Compound, Space group, Case, Theory, Remark, Energy of formation [eV/atom]
BaSrYFeO6, F-43m, -, DFT-LDA, doubtful: it includes the strain energy of another functional's geometry, -2.8
TlPtPO6, P312, -, MACE-MPA-0 (machine-learned potential), -, -1.2
Cd7S3SeTe3, R3m, -, SevenNet-0 (machine-learned potential), -, -0.4
C4H6N6O3, C2/c, -, r2SCAN+rVV10, -, -0.1
LiRhSi2 (lithium rhodium silicide), P4/nmm, -, r2SCAN meta-GGA, -, -0.4
Ge4S2SeTe, R3m, R3m order with 30% unlike pairs, r2SCAN meta-GGA, -, -0.1
intermetallic Nb6MoRu, I4/mmm, -, DFT-LDA, doubtful: it includes the strain energy of another functional's geometry, -0.1
LiAgAlGaS4, I-4, -, PET-OMat-S (machine-learned potential), -, -0.9
Ag2CuNTe4, P-42c, -, MACE-MPA-0 (machine-learned potential), -, 0.3
TiNb3O8 (titanium niobium oxide), P-3m1, -, r2SCAN+D3(BJ), -, -2.7
BaScP2O8, P-3m1, -, r2SCAN meta-GGA, -, -2.9
PtTaF6 (platinum tantalum fluoride), Fm-3m, -, DFT-LDA, -, -2.3
Zr3NbAl2C2 (zirconium niobium aluminum carbide), P-6m2, -, r2SCAN meta-GGA, -, -0.7
WZnO2 (tungsten zinc oxide), R-3m, -, DFT (PBEsol), -, -1.2
Y4ZrN5 (yttrium zirconium nitride), I4/m, -, PET-OMAD-S (machine-learned potential), -, -1.9
intermetallic Mg4Sc5Ni, P4/mmm, -, MACE-MPA-0 (machine-learned potential), -, -0.1